{"compound": "interstitial O near the interface of Al2O3 on As-terminated In0.5Ga0.5As(001)", "system": "8.6 Å into the In0.5Ga0.5As from interface 1, the upper As-terminated (001) face of In0.5Ga0.5As against Al2O3, bonded to 1 As + 1 Ga at charge 0, bonded to 2 Ga + 2 In at charge -2", "method": "HISS", "remark": "one site in one model; shallow levels aren't counted", "equilibrium defect charge state across the full band gap of In₀.₅Ga₀.₅As [e]": 0.00}